DFT results

Tl2Cu2CrSe4 (C2/m) / DFT (r2SCAN) / free-carrier plasma frequency 2.07 eV / root mean square (RMS) electron velocity on the Fermi surface 3.18 ×10⁵ m/s / ρ·λ 38.7 ×10⁻¹⁶ Ω m² / min. plasma freq. 1.52 eV / ħω_p (max) 2.72 eV / product of resistivity and electron mean free path along the most favourable axis 22.9 ×10⁻¹⁶ Ω m²
monoclinic lead magnesium cadmium fluoride PbMgCd2F8 (P2/m) / r²SCAN with spin–orbit coupling / Eg (r2SCAN+SOC) 3.77 eV
orthorhombic intermetallic HfTa3Ga2 (Fmm2) / DFT (r2SCAN) / zz component of the Hf electric-field-gradient tensor in its principal axis system -11.2 ×10²¹ V/m² / asymmetry parameter of the electric field gradient at Hf 0.23 / magnitude of the Hf quadrupole coupling constant 916 MHz / highest-frequency Hf NQR line 195 MHz / zz component of the Ga electric-field-gradient tensor in its principal axis system 6.50 ×10²¹ V/m² / asymmetry parameter of the electric field gradient at Ga 0.04
O3-NaCoO2 / r²SCAN+U shifted to the HSE06 gap / refractive index perpendicular to the c axis at 589 nm 2.29 / refractive index for 589 nm light polarised parallel to the c-axis 2.03
orthorhombic niobium tin antimonide NbSnSb (Fddd) / DFT (r2SCAN) / real part ε1 of the complex permittivity for 633 nm light 15 / imaginary part of the relative permittivity at 633 nm 24
Ti3TaMo (C2/m) / DFT (r2SCAN) / magnitude of the Mo quadrupole coupling constant 3.21 MHz / highest-frequency Mo NQR line 0.962 MHz
Ca2Ru2B2C (C2/m) / DFT (r2SCAN) / E_f -0.33 eV/atom
orthorhombic cesium holmium zinc telluride CsHoZnTe3 (Cmcm) / r²SCAN+rVV10 shifted to the HSE06 gap (remark: 4f levels left out) / calculated absorption onset energy minus bandgap 0.18 eV / photon energy hν at the 10 per micron onset of direct absorption 2.87 eV / α_direct at λ = 589 nm 0.0086 per μm / theoretical maximum power conversion efficiency of a 0.5 μm thick solar cell from direct absorption 14.9 %
trigonal calcium silver iridium fluoride CaAgIrF6 (P-31c) / DFT (r2SCAN) / shear modulus 10.4 GPa / elastic modulus 28.9 GPa / ν 0.38 / ρ_calc 5.55 g/cm3 / hydrostatic bulk modulus 27.2 GPa / universal anisotropy index A^U 3.3
trigonal rubidium ytterbium vanadium oxide Rb3YbV2O8 (P-3m1) / DFT (r2SCAN) / hole effective density of states (Nv) at 300 K 1.1e+21 cm⁻³ / energy offset ΔE to the next same-spin valence band 0.00 eV / splitting between the highest spin-up and highest spin-down valence states 0.36 eV
BaPd2InGa (P4/nmm) / DFT (r2SCAN) / E_f -0.67 eV/atom
monoclinic NH4N2SO2F5 (P2_1/m) / r²SCAN+rVV10 / n(O 2p) per atom summed over filled states 4.5 / occupied O 2p band center relative to the valence band maximum -2.46 eV / n(F 2p) per atom summed over filled states 5.3 / occupied F 2p band center relative to the valence band maximum -4.95 eV